La2FeScO6 (No. 123), at 5 GPa by DFT-PBE => net spin moment 0.2 μB/atom
Co2Ge (No. 62), +1% biaxial strain in the (010) plane by PET-OMat-S (machine-learned potential) => E_strain 1.988 meV per atom, mean biaxial stress (tension positive) 2.723 GPa
PbSb (No. 123) by r²SCAN+rVV10 => density of states within about 0.2 eV of the Fermi energy 0.592 states/eV per atom
W2GeSiO8 (Cmm2) by PET-OMat-S (machine-learned potential) => wavenumber of the lowest-lying optical phonon at the Brillouin zone centre (negative if imaginary) 149.8 1/cm
AgCuCr2O4 (No. 12) by DFT-PBEsol => cell length a 11.92 Å, b-axis lattice constant 2.969 Å, unit-cell edge length c 5.118 Å, D_calc 6.283 g/cm³, average nearest-neighbor distance 1.940 Å, angle β between the conventional lattice vectors a and c 98.00 °
MoReS3Se (P3m1), +1.5% biaxial strain in the (0001) plane by PBE+D3(BJ) => density of states within about 0.2 eV of the Fermi energy 0.480 states/eV per atom, E_strain 4.189 meV per atom, mean biaxial stress (tension positive) 2.601 GPa
NaTi2CP (No. 99) by PET-OMAD-S (machine-learned potential) => G_VRH 20.23 GPa, modulus of elasticity (Hill average) 53.14 GPa, elastic stiffness c11 126.2 GPa, elastic stiffness c12 73.20 GPa, elastic stiffness c13 17.28 GPa, elastic stiffness c33 44.96 GPa
Na2Sb2TeSe3 (No. 6), -2% biaxial strain in the (001) plane by PBE+D3(BJ) => mean atomic volume 26 Å³/atom
InBi3Te3 (No. 160), +3% biaxial strain in the (0001) plane by PBE+D3(BJ) => mean atomic volume 33 Å³/atom
Ba2BiTaO6 (C2/m) by SevenNet-l3i5 (machine-learned potential) => mean atomic volume 16 Å³/atom
TiMoN (No. 109), -1.2% uniaxial strain along [100] by SCAN => density of states within about 0.2 eV of the Fermi energy 0.771 states/eV per atom
NaFeGeO4 (No. 198) by PBE+U => largest on-site spin moment 4.250 μ_B
Fe3CoPtNi (No. 156), -1.5% biaxial strain in the (0001) plane by DFT-r2SCAN => net spin moment 1.8 μB/atom
Al3As2Sb (Cm), +2% biaxial strain in the (001) plane by DFT (LDA) => mh* (harmonic average over directions) 0.204 m₀, E_strain 7.015 meV per atom, mean biaxial stress (tension positive) 2.240 GPa
CuCdSn2O6 (No. 146) by DFT-PBEsol (remark: doubtful: the run may have ended in a false, metastable or unconverged electronic or spin state) => net spin moment 0.0 μB/atom
H (No. 65), +2.25% shear strain between [010] and [100] by r²SCAN+D3(BJ) (remark: doubtful) => average electron effective mass 0.78 m₀